r2SCAN meta-GGA predicts that interstitial Li at the full screw dislocation core in GaP (gallium monophosphide) in F4̄3m (Burgers vector 1/2⟨110⟩, line along ⟨110⟩, core structure: glide set, reconstructed with a double period, one defect per 15.4 Å of line) has a nearest-neighbor distance of Li in bulk, q = +1 of 2.39 Å and a Löwdin partial charge of Li in the bulk for the +1 charge state of 0.77 e.